Relaxed structures from a DFT study of interstitial Mg at the perfect screw dislocation in BN (F-43m)

They can include metastable forms and reference structures, such as a clean host or a free molecule. Learned potentials proposed many of the starting structures, and made any amorphous part.

The defect in the dipole's cell (B288MgN288, charge +1, net moment 1 μB), relaxed in r2SCAN:
577
Lattice="13.5706 -12.5353 1.2763 13.1723 12.5353 -1.2763 0 0 10.2107" pbc="T T T"
B 9.378 6.489 -0.508
N 9.381 8.041 -0.5
N 10.878 3.88 -0.366
N 12.349 5.971 -0.355
B 18.254 6.572 -0.412
B 10.865 8.563 -0.389
N 15.314 3.927 -0.269
B 12.353 4.41 -0.322
B 16.775 4.475 -0.313
N 16.78 6.032 -0.348
B 13.822 6.511 -0.324
N 13.82 8.072 -0.307
B 15.289 8.616 -0.292
N 10.864 10.124 -0.326
N 13.874 1.817 -0.155
B 15.322 2.365 -0.185
N 15.274 10.182 -0.219
B 12.318 10.665 -0.221
N 12.478 -0.295 0.034
N 16.847 -0.237 0.031
B 9.508 0.194 0.012
B 2.745 0.278 0.009
B 13.915 0.251 -0.015
B 16.921 -1.811 0.189
B 7.05 0.389 0.238
N 2.703 1.847 0.162
B 4.157 2.396 0.244
N 11.051 -2.4 0.261
N 8.155 -0.382 0.253
N 4.157 3.951 0.335
N 19.967 -2.323 0.44
B 5.637 4.473 0.449
N 9.573 -4.476 0.475
B 19.954 -3.907 0.488
B 8.086 -1.853 0.492
N 7.13 1.866 0.496
N 21.958 3.984 0.644
B 7.133 6.528 0.583
B 21.479 -1.915 0.723
B 21.927 2.447 0.687
B 6.571 -3.884 0.782
N 6.572 -2.326 0.823
B 20.338 0.456 0.811
B 8.649 2.329 0.783
N 8.639 3.891 0.75
B 10.129 4.404 0.848
N 10.122 5.964 0.818
N 18.997 6.056 0.833
N 5.085 -4.409 0.875
N 21.597 -0.299 0.906
N 20.44 1.956 0.861
B 18.98 4.515 0.872
B 11.606 6.486 0.892
B 16.037 6.544 0.944
N 11.605 8.046 0.905
N 13.103 3.896 0.99
N 17.517 3.964 0.963
B 14.568 4.439 0.992
N 14.567 6 0.958
N 16.036 8.106 0.959
B 13.078 8.585 0.969
N 13.068 10.152 1.04
B 3.559 -1.809 1.071
N 11.662 1.792 1.076
N 16.071 1.851 1.123
B 13.118 2.333 1.077
B 17.508 2.408 1.052
B 14.524 10.697 1.091
N 25.851 -0.296 1.201
N 3.503 -0.236 1.239
N 10.294 -0.321 1.347
N 14.673 -0.266 1.307
N 19.071 -0.196 1.294
B 0.551 0.245 1.263
B 11.72 0.222 1.267
B 4.927 0.323 1.322
B 16.104 0.285 1.261
B 14.713 -1.833 1.435
N 11.807 -10.742 1.523
B 13.303 -10.204 1.489
N 13.258 -2.375 1.474
N 17.703 -2.323 1.539
B 10.302 -1.876 1.534
N 4.907 1.879 1.516
N 13.287 -8.635 1.57
B 14.768 -8.094 1.566
N 14.763 -6.53 1.591
B 16.241 -5.992 1.61
N 11.799 -4.471 1.617
N 16.238 -4.428 1.585
B 13.271 -3.936 1.556
B 17.716 -3.896 1.62
B 19.168 -1.783 1.562
N 10.311 -6.539 1.747
N 19.213 -6.508 1.745
B 11.801 -6.024 1.653
N 8.839 -2.412 1.715
B 6.366 2.41 1.698
B 10.298 -8.074 1.762
N 20.708 -4.443 1.844
B 8.827 -3.935 1.795
N 22.664 1.85 1.829
N 6.387 3.945 1.772
B 7.884 4.434 1.937
N 7.884 5.992 1.926
B 7.311 -5.959 1.999
N 7.323 -4.42 1.985
B 22.209 -3.966 2.002
N 22.217 -2.408 2.04
B 22.455 0.301 1.973
B 21.225 4.508 1.968
B 9.376 6.492 2.043
N 9.377 8.049 2.047
N 19.734 3.986 2.111
B 18.254 6.573 2.147
B 4.337 -3.891 2.204
B 23.698 -1.88 2.217
B 5.792 -1.788 2.248
N 9.428 1.776 2.222
B 19.711 2.451 2.181
N 10.878 3.88 2.186
B 12.354 4.409 2.228
B 16.776 4.476 2.244
N 12.35 5.968 2.193
N 16.78 6.033 2.208
B 13.823 6.51 2.226
N 13.822 8.072 2.24
B 10.866 8.558 2.156
N 10.866 10.117 2.218
N 4.322 -2.323 2.276
N 18.272 1.891 2.336
B 10.895 2.311 2.273
N 15.314 3.928 2.286
B 15.291 8.616 2.259
N 15.277 10.183 2.33
B 12.329 10.663 2.326
N 13.875 1.818 2.4
B 15.324 2.366 2.372
N 1.312 -0.268 2.5
N 23.701 -0.306 2.462
N 5.702 -0.203 2.523
B 25.11 0.234 2.515
B 13.917 0.251 2.54
B 18.302 0.342 2.491
N 12.479 -0.294 2.587
N 16.887 -0.232 2.586
B 9.509 0.195 2.565
B 2.751 0.281 2.558
N 14.068 -10.716 2.705
B 15.528 -10.171 2.739
B 12.508 -1.857 2.727
B 16.937 -1.806 2.745
N 2.71 1.85 2.711
N 15.514 -8.606 2.827
N 14.018 -4.452 2.841
B 15.49 -3.913 2.83
N 11.052 -2.398 2.814
N 15.476 -2.347 2.751
N 8.155 -0.381 2.807
B 7.051 0.39 2.79
B 4.161 2.397 2.796
B 11.053 -10.212 2.908
B 12.546 -8.112 2.886
B 16.986 -8.067 2.877
N 12.541 -6.551 2.903
N 16.986 -6.506 2.905
B 14.022 -6.014 2.87
B 11.054 -3.948 2.907
N 4.159 3.952 2.887
N 11.048 -8.642 2.952
B 18.468 -5.982 2.976
N 9.573 -4.469 3.031
N 18.47 -4.414 2.952
B 19.958 -3.901 3.042
N 19.969 -2.315 2.989
B 8.086 -1.851 3.046
N 7.129 1.866 3.049
B 5.638 4.473 3.001
B 9.565 -6.004 3.072
B 21.994 2.422 3.147
B 7.132 6.529 3.135
N 8.063 -6.493 3.217
B 21.481 -1.855 3.246
N 21.984 3.954 3.163
B 6.571 -3.881 3.34
N 21.596 -0.279 3.32
B 8.648 2.33 3.335
N 8.638 3.89 3.302
N 5.084 -4.407 3.432
N 6.572 -2.324 3.378
N 20.483 1.908 3.405
B 10.127 4.404 3.4
B 18.994 4.499 3.419
N 10.12 5.963 3.367
N 19.001 6.047 3.385
B 11.607 6.48 3.438
N 11.61 8.028 3.445
N 13.102 3.897 3.543
N 17.524 3.959 3.515
B 14.567 4.44 3.545
N 14.565 6.001 3.51
B 16.036 6.545 3.497
N 16.034 8.107 3.512
B 13.081 8.576 3.516
B 3.562 -1.808 3.623
B 20.416 0.446 3.596
N 11.661 1.793 3.628
B 13.118 2.333 3.63
B 17.524 2.404 3.606
N 13.077 10.14 3.582
B 14.532 10.694 3.639
N 25.875 -0.298 3.745
N 16.08 1.85 3.674
N 3.508 -0.235 3.789
B 0.572 0.248 3.812
B 11.719 0.222 3.82
B 16.12 0.285 3.814
N 10.293 -0.32 3.9
N 14.68 -0.265 3.856
N 19.12 -0.199 3.887
B 22.953 0.247 3.853
B 4.929 0.324 3.874
N 11.86 -10.731 4.045
B 13.325 -10.193 4.03
N 13.26 -2.374 4.026
B 14.717 -1.831 3.986
N 13.298 -8.628 4.119
B 14.772 -8.09 4.117
N 14.766 -6.527 4.143
N 16.24 -4.426 4.137
B 13.272 -3.936 4.108
N 17.709 -2.321 4.093
B 10.302 -1.876 4.087
B 19.186 -1.799 4.135
N 4.907 1.879 4.069
B 11.801 -6.026 4.205
B 16.242 -5.991 4.162
N 11.8 -4.472 4.17
B 17.717 -3.897 4.173
N 22.806 1.803 4.204
B 10.314 -8.094 4.298
N 10.316 -6.546 4.295
N 19.213 -6.509 4.297
B 8.826 -3.936 4.35
N 8.838 -2.411 4.269
B 6.365 2.41 4.251
N 6.386 3.944 4.325
N 20.704 -4.444 4.394
B 7.317 -5.97 4.548
N 7.323 -4.423 4.54
B 22.199 -3.955 4.55
B 7.882 4.434 4.489
B 21.244 4.467 4.503
N 7.881 5.989 4.478
N 22.207 -2.399 4.585
B 9.372 6.49 4.592
N 9.373 8.039 4.595
B 19.728 2.431 4.744
N 10.877 3.879 4.738
N 19.748 3.964 4.658
N 12.349 5.967 4.746
B 18.256 6.568 4.695
B 10.871 8.532 4.694
N 10.882 10.049 4.738
B 4.337 -3.89 4.757
N 4.322 -2.323 4.83
B 23.702 -1.921 4.76
B 5.791 -1.788 4.803
N 9.427 1.776 4.774
B 10.894 2.312 4.825
N 15.314 3.928 4.837
B 12.352 4.41 4.781
B 16.777 4.473 4.794
N 16.779 6.031 4.759
B 13.821 6.509 4.779
N 13.82 8.07 4.793
B 15.289 8.616 4.812
N 23.714 -0.359 4.933
N 18.281 1.883 4.891
B 15.326 2.365 4.922
N 15.276 10.182 4.884
B 12.338 10.632 4.863
N 1.329 -0.27 5.047
N 13.875 1.818 4.95
N 12.479 -0.294 5.138
N 5.701 -0.203 5.077
N 16.882 -0.235 5.135
B 9.508 0.195 5.117
B 25.149 0.207 5.056
B 2.759 0.281 5.109
B 13.918 0.251 5.09
B 18.305 0.328 5.074
N 14.087 -10.715 5.251
B 15.537 -10.17 5.29
N 15.474 -2.348 5.303
B 12.507 -1.858 5.279
B 16.934 -1.808 5.296
B 7.05 0.39 5.343
N 2.71 1.849 5.267
B 11.108 -10.202 5.409
N 15.517 -8.605 5.379
B 12.554 -8.109 5.436
B 16.986 -8.067 5.43
B 14.022 -6.013 5.423
N 14.018 -4.452 5.394
B 15.489 -3.914 5.382
N 11.051 -2.4 5.366
N 8.154 -0.381 5.36
B 4.159 2.396 5.351
N 4.158 3.951 5.441
N 11.076 -8.639 5.495
N 12.546 -6.549 5.455
N 16.985 -6.508 5.458
B 18.464 -5.985 5.528
N 18.463 -4.422 5.505
B 11.053 -3.952 5.459
N 19.948 -2.343 5.54
B 9.568 -6.019 5.62
N 9.573 -4.476 5.583
B 19.948 -3.911 5.594
B 8.085 -1.851 5.599
N 7.128 1.866 5.602
B 5.636 4.472 5.554
B 22.029 2.323 5.665
N 22.006 3.895 5.695
B 7.128 6.525 5.688
N 8.071 -6.518 5.763
B 21.457 -1.879 5.826
B 6.572 -3.885 5.89
N 6.571 -2.325 5.931
B 8.647 2.329 5.888
N 8.637 3.889 5.855
N 10.12 5.96 5.921
N 19.002 6.041 5.931
N 5.084 -4.41 5.983
N 21.537 -0.398 6.015
N 20.508 1.872 5.963
B 10.126 4.403 5.952
B 18.994 4.492 5.962
B 11.606 6.48 5.995
B 16.035 6.544 6.048
N 11.608 8.025 6.005
N 13.101 3.897 6.096
N 17.523 3.956 6.064
B 14.567 4.44 6.096
N 14.564 6.001 6.063
N 16.033 8.106 6.064
B 13.077 8.575 6.073
N 13.072 10.135 6.139
B 3.56 -1.808 6.177
B 22.969 0.082 6.194
B 20.435 0.385 6.166
N 11.661 1.792 6.18
N 16.077 1.849 6.223
B 13.117 2.333 6.181
B 17.522 2.4 6.154
B 14.524 10.691 6.196
N 25.923 -0.325 6.267
N 3.507 -0.236 6.345
N 14.672 -0.266 6.405
N 19.085 -0.21 6.424
B 0.589 0.238 6.357
B 11.718 0.221 6.371
B 4.927 0.323 6.429
B 16.111 0.281 6.362
B 14.712 -1.833 6.536
N 10.293 -0.321 6.452
N 11.899 -10.749 6.567
B 13.339 -10.201 6.574
N 13.257 -2.377 6.578
N 17.696 -2.328 6.646
B 10.301 -1.878 6.639
N 22.9 1.673 6.611
N 4.905 1.878 6.624
N 13.302 -8.632 6.672
B 14.771 -8.092 6.671
N 14.765 -6.529 6.697
B 16.24 -5.993 6.715
N 11.798 -4.476 6.722
N 16.236 -4.43 6.69
B 13.269 -3.939 6.661
B 17.711 -3.9 6.726
B 19.168 -1.799 6.676
B 10.32 -8.118 6.84
N 10.316 -6.56 6.845
B 11.8 -6.033 6.756
N 8.838 -2.414 6.821
B 6.364 2.409 6.805
N 19.21 -6.513 6.85
N 20.699 -4.454 6.948
B 8.826 -3.941 6.899
N 6.385 3.943 6.878
B 7.882 4.433 7.043
B 21.226 4.46 7.036
N 7.882 5.987 7.032
B 7.319 -5.981 7.09
N 7.324 -4.43 7.088
B 22.197 -3.97 7.107
N 22.209 -2.441 7.15
B 9.375 6.486 7.148
N 19.741 3.961 7.201
B 18.255 6.568 7.242
N 9.378 8.03 7.155
B 4.335 -3.892 7.308
B 23.719 -1.98 7.273
N 23.813 -0.548 7.26
N 9.427 1.775 7.327
B 19.718 2.426 7.284
N 10.877 3.879 7.292
B 12.352 4.41 7.335
B 16.776 4.474 7.342
N 12.348 5.969 7.303
N 16.779 6.031 7.309
B 13.821 6.51 7.333
B 10.87 8.538 7.262
N 10.88 10.063 7.313
N 4.32 -2.324 7.383
B 5.79 -1.79 7.354
N 18.271 1.878 7.436
B 10.894 2.311 7.378
N 15.313 3.927 7.388
N 13.818 8.071 7.35
B 15.287 8.616 7.366
N 15.272 10.181 7.439
B 12.325 10.638 7.434
N 13.873 1.817 7.502
B 15.322 2.364 7.471
N 1.319 -0.274 7.607
N 5.7 -0.204 7.631
B 25.153 0.089 7.551
B 13.914 0.25 7.64
B 18.286 0.314 7.614
N 12.476 -0.295 7.69
N 16.86 -0.238 7.68
B 9.507 0.194 7.67
B 2.75 0.278 7.667
N 14.075 -10.724 7.812
B 15.528 -10.173 7.849
B 12.505 -1.859 7.831
B 16.92 -1.811 7.843
N 2.704 1.847 7.823
B 11.118 -10.249 7.907
N 15.512 -8.608 7.935
N 14.014 -4.456 7.947
B 15.484 -3.918 7.935
N 11.05 -2.402 7.919
N 15.466 -2.352 7.855
N 8.154 -0.383 7.912
B 7.05 0.389 7.897
B 4.157 2.395 7.905
N 11.067 -8.662 8.045
B 12.547 -8.122 7.988
B 16.983 -8.069 7.984
N 12.542 -6.557 8.009
N 16.983 -6.51 8.012
B 14.019 -6.018 7.975
B 11.052 -3.955 8.01
N 4.156 3.95 7.994
B 18.464 -5.986 8.081
N 9.572 -4.481 8.133
N 18.463 -4.421 8.058
B 19.949 -3.906 8.144
N 19.949 -2.33 8.088
B 5.636 4.472 8.107
B 9.568 -6.026 8.164
B 8.085 -1.853 8.15
N 7.129 1.865 8.155
B 7.13 6.526 8.241
N 8.07 -6.527 8.303
Mg 23.136 0.742 8.274
N 21.966 3.949 8.261
B 6.572 -3.887 8.439
B 21.472 -1.865 8.375
B 8.648 2.329 8.441
N 8.638 3.889 8.409
N 5.084 -4.411 8.533
N 6.571 -2.328 8.482
B 10.128 4.403 8.506
B 18.984 4.505 8.512
N 10.122 5.961 8.477
N 19 6.047 8.48
N 20.421 1.923 8.565
B 21.775 2.538 8.572
N 13.102 3.897 8.649
N 17.52 3.959 8.614
B 14.567 4.439 8.649
N 14.565 6.001 8.616
B 11.605 6.484 8.553
B 16.036 6.544 8.6
N 11.606 8.037 8.569
N 16.034 8.106 8.617
B 13.076 8.58 8.632
B 3.557 -1.809 8.73
N 21.516 -0.374 8.712
N 11.661 1.792 8.733
B 13.117 2.333 8.734
B 17.512 2.403 8.701
N 13.067 10.142 8.703
N 25.874 -0.333 8.842
N 16.071 1.849 8.773
B 14.519 10.693 8.752
N 3.502 -0.237 8.9
B 0.551 0.23 8.921
B 11.718 0.221 8.924
B 16.099 0.282 8.91
B 20.349 0.409 8.921
N 10.293 -0.322 9.005
N 14.667 -0.267 8.958
N 19.003 -0.215 8.952
B 4.925 0.322 8.982
N 11.822 -10.788 9.134
B 13.298 -10.222 9.147
N 13.255 -2.378 9.131
B 14.709 -1.835 9.09
N 13.284 -8.644 9.229
B 14.764 -8.099 9.224
N 14.761 -6.534 9.25
N 16.234 -4.432 9.243
B 13.269 -3.939 9.213
N 17.689 -2.333 9.199
B 10.301 -1.878 9.191
B 19.144 -1.792 9.205
N 4.905 1.878 9.176
B 11.8 -6.032 9.307
B 16.238 -5.996 9.268
N 11.797 -4.477 9.275
B 17.709 -3.902 9.277
B 10.318 -8.113 9.388
N 10.312 -6.561 9.396
N 19.211 -6.511 9.403
B 8.827 -3.941 9.449
N 8.838 -2.415 9.372
B 6.365 2.409 9.357
N 6.386 3.944 9.431
N 20.704 -4.449 9.502
B 7.315 -5.976 9.64
N 7.325 -4.43 9.637
N 22.642 1.983 9.588
B 7.884 4.434 9.596
N 7.884 5.99 9.586
B 22.208 -3.978 9.659
N 22.221 -2.444 9.707
B 21.196 4.523 9.655
B 23.719 -1.924 9.823
N 19.718 4.002 9.769
B 4.336 -3.892 9.86
N 4.321 -2.324 9.934
B 5.791 -1.79 9.906
N 23.726 -0.415 9.934
B 22.353 -0.093 9.92
N 9.428 1.775 9.88
B 10.895 2.311 9.931
B 19.664 2.479 9.865
N 18.245 1.891 9.996
N 1.305 -0.273 10.163
N 5.7 -0.204 10.183
B 25.052 0.196 10.184
B 18.248 0.319 10.158
N 14.054 -10.728 10.37
B 15.52 -10.176 10.401
N 15.468 -2.351 10.41
B 12.506 -1.858 10.385
N 15.508 -8.61 10.487
B 12.552 -8.105 10.544
B 16.983 -8.069 10.536
B 14.021 -6.015 10.528
N 14.016 -4.454 10.5
B 15.486 -3.917 10.488
N 11.056 -8.613 10.619
N 12.543 -6.549 10.562
N 16.983 -6.509 10.564
B 18.466 -5.984 10.634
N 18.467 -4.417 10.61
B 11.054 -3.952 10.563
B 11.025 -10.12 10.653
B 9.567 -6.013 10.723
N 8.062 -6.498 10.869
